Calculated properties

| Crystal | Case | Method | Remark | Result |
|---|---|---|---|---|
| amorphous InGaZnO4 quenched at 3 K/ps | O atom (bonded to 3 Ga; 2.55 Å from the defect) at interstitial H (charge -1; as H on metal; nearest metals In at 1.8 Å, Ga at 2.1 Å, Ga at 2.6 Å, Ga at 2.8 Å and Ga at 2.8 Å) | HSE06 on r2SCAN geometries | such values missed their lab check; a learned potential made the glass; usually not the lowest form at this charge; includes a lasting rearrangement of the glass | C_Q(¹⁷O) 5.72 MHz |
| amorphous In-Ga mixed oxide with a molar In-to-Ga ratio of 3:1 | O atom (bonded to 2 In and 1 Ga; 2.96 Å from the defect) at an O vacancy holding one H (charge +1; as H on metal; the missing O was bonded to 2 In and 1 Ga; nearest metals Ga at 1.8 Å, In at 2.6 Å, In at 2.6 Å, Ga at 2.9 Å and In at 3.6 Å) | r2SCAN meta-GGA | such values missed their lab check; a learned potential made the glass | C_Q(¹⁷O) 3.73 MHz; ηQ 0.87 |
| amorphous indium gallium zinc oxide with an atomic ratio of In:Ga:Zn = 2:2:1 | O atom (bonded to 1 In, 1 Ga and 1 Zn; 2.74 Å from the defect) at interstitial H (charge +1; as a hydroxyl; nearest metals Ga at 2.3 Å, Ga at 2.5 Å, Zn at 2.6 Å, In at 2.7 Å and Zn at 3.2 Å) | LAK on r2SCAN geometries | such values missed their lab check; a learned potential made the glass | C_Q(¹⁷O) 5.15 MHz |